hexagonal ZnO (P63mc) with Mo substituting for 2.78% of the Zn atoms (1.2×10²¹ cm⁻³), neutral dopant in a 3m configuration, repeated periodically, cell clamped at the dopant-free r2SCAN lattice, SO coupling ignored | TASK on r²SCAN geometries (remark: not checked against measurements; dopant states pin the Fermi level, so the carrier count is an estimate) | mean energy of the second-lowest minority-spin Mo d level in the conduction band (above the valence band edge) 5.08 eV | bottom of the second-lowest minority-spin Mo d level in the conduction band (above the valence band edge) 4.69 eV | top of the second-lowest minority-spin Mo d level in the conduction band (above the valence band edge) 5.25 eV | filling of the second-lowest minority-spin Mo d level in the conduction band 0.0 % | share on Mo of the second-lowest minority-spin Mo d level in the conduction band 57 %
hexagonal ZnO (P63mc) with Mo substituting for 6.25% of the Zn atoms (2.6×10²¹ cm⁻³), periodic dopants in the neutral charge state, lattice vectors of the r2SCAN-relaxed undoped host, spin-orbit effects omitted | LAK on r²SCAN geometries (remark: not checked against measurements) | mean energy of the second-lowest minority-spin Mo d level in the conduction band (above the valence band edge) 4.65 eV | bottom of the second-lowest minority-spin Mo d level in the conduction band (above the valence band edge) 4.26 eV | top of the second-lowest minority-spin Mo d level in the conduction band (above the valence band edge) 5.59 eV | filling of the second-lowest minority-spin Mo d level in the conduction band 0.0 % | share on Mo of the second-lowest minority-spin Mo d level in the conduction band 66 %